Simulation summary

Rb2LiCrBr6 (space group P-3m1) / DFT (r2SCAN) / hole effective mass (harmonic mean over directions) 1.319 m₀ / maximum site-projected spin moment 2.959 Bohr magnetons
monoclinic iridium aluminum germanide Ir<sub>2</sub>Al<sub>8</sub>Ge (space group C2/m) / hybrid DFT (HSE06) (remark: doubtful: it includes the strain energy of another functional's geometry) / formation enthalpy -0.56 eV/atom
AuCu<sub>5</sub> intermetallic, (10-10)-oriented film, ~12 Å thick ({11-20} of the parent hexagonal lattice) / DFT-PBEsol / near-Fermi-level density of states (DOS, window half-width ≈ 0.2 eV) 0.293 states/eV per atom
cubic BaSrScTiO<sub>6</sub> (space group F-43m) / vdW-DF-cx / near-Fermi-level density of states (DOS, window half-width ≈ 0.4 eV) 0.598 states/eV per atom
tetragonal Fe<sub>3</sub>Ni intermetallic (space group I4/mmm), iron-site gold (site 1 of 2), on 1 of 27 sublattice sites / PBEsol+DMFT / largest paramagnetic-state d-shell local moment at long times 1.738 Bohr magnetons / maximum equal-time d-shell moment 2.352 Bohr magnetons
tetragonal scandium palladium antimonide Sc<sub>3</sub>Pd<sub>12</sub>Sb (space group P4/mmm), neutral carbon interstitial, 32-atom cell, μ<sub>i</sub> = μ<sub>i</sub>(pure element) / PET-OMAD-S (machine-learned potential) / formation energy E<sub>f</sub> 1.78 eV
cubic TaPtCuZn intermetallic (space group F-43m), platinum-site manganese, on 1 of 8 sublattice sites / BEEF-vdW / near-Fermi-level density of states (DOS, window half-width ≈ 0.4 eV) 0.522 states/eV per atom
Heusler Co<sub>2</sub>MnGa (space group Fm-3m), gallium-site iridium, on 1 of 8 sublattice sites / DFT-PBEsol / near-Fermi-level density of states (DOS, window half-width ≈ 0.4 eV) 0.750 states/eV per atom / electron spin polarization in an energy window around E<sub>F</sub> 36.68 % / total spin moment m<sub>s</sub> of the cell 36.2 Bohr magnetons / maximum site-projected spin moment 2.704 Bohr magnetons
monoclinic lead titanium oxide PbTiO<sub>3</sub> (space group C2/c) / HISS / calculated largest energy gap near the Fermi level 4.340 eV / calculated E<sub>gap</sub> (HOMO-LUMO) 4.340 eV
rubidium yttrium scandium sulfide Rb<sub>2</sub>YScS<sub>4</sub>, (11-20)-oriented film, thickness of about 8 Å, with substitution of the outermost Rb by Na / DFT (LDA) / calculated band-gap energy 2.23 eV
Al2VO5 (space group Cmcm), (001) surface, 4.8 Å film / r2SCAN+D3(BJ)-ATM (remark: doubtful: it includes the strain energy of another functional's geometry) / specific surface energy 1.84 J m⁻²
tetragonal CsRbK<sub>2</sub>Ca<sub>4</sub>Sb<sub>4</sub> (space group I4mm) / AK13 (remark: doubtful) / m<sub>e</sub>* 2.38 m₀
BaSn2Ge (space group I-42m) / hybrid DFT (HSE06) / K<sub>0</sub> 38 GPa
PoSe3 (space group Im-3m), (001) surface, 17.6 Å film / DFT (r2SCAN) (remark: doubtful: the k-mesh, or the interpolation on it, may be too coarse) / mean nearest-neighbour distance 2.866 Å / distance between the top and bottom atomic planes of the slab 16.25 Å / shortest interatomic distance d<sub>min</sub> 2.662 Å
cubic ScNi intermetallic (space group Pm-3m), (110) facet, 13.3 Å thin film / DFT (r2SCAN) / specific surface energy 1.42 J m⁻²
triclinic Co<sub>4</sub>Cu<sub>3</sub>PtNi<sub>6</sub> intermetallic (space group P1) / DFT-PBEsol / average distance d<sub>avg</sub> from Cu to the 12 nearest atoms 2.490 Å
orthorhombic Fe<sub>3</sub>Pt<sub>13</sub> intermetallic (space group Amm2), neutral platinum vacancy (site 1 of 7), Fe-rich environment, 32 atoms per supercell / SevenNet-0 (machine-learned potential) / formation energy E<sub>f</sub> 0.79 eV
tetragonal Ti<sub>4</sub>Pd<sub>4</sub>Zn intermetallic (space group I4/mmm), neutral titanium vacancy, periodic cell with 27 atoms / hybrid DFT (HSE06) / near-Fermi-level density of states (DOS, window half-width ≈ 0.4 eV) 0.612 states/eV per atom
hexagonal CeZn<sub>5</sub> intermetallic (space group P6/mmm), neutral hydrogen interstitial, periodic cell with 36 atoms / DFT-PBEsol / maximum site-projected spin moment 0.508 Bohr magnetons
tetragonal Sr<sub>3</sub>CaZn<sub>2</sub> intermetallic (space group P4/mmm) / DFT-PBEsol / calculated band-gap energy 0.00 eV
hexagonal Fe<sub>6</sub>BGe<sub>2</sub> (space group P-62m), germanium-site silicon, on 1 of 6 sublattice sites / PBEsol+DMFT / largest paramagnetic-state d-shell local moment at long times 1.695 Bohr magnetons / maximum equal-time d-shell moment 2.235 Bohr magnetons
In5GaSe4S2 (space group P3m1), neutral S vacancy (site 2 of 2), 36-atom cell / M11 / calculated largest energy gap near the Fermi level 4.993 eV / calculated E<sub>gap</sub> (HOMO-LUMO) 4.993 eV
Mg3In2Ga (space group Cmmm), (010) surface, 20.4 Å film / HSEsol / work function 3.90 eV
cubic cesium sodium titanium chloride Cs<sub>2</sub>NaTiCl<sub>6</sub> (space group Fm-3m), (110) facet, 14.6 Å thin film / vdW-DF2 / work function 4.47 eV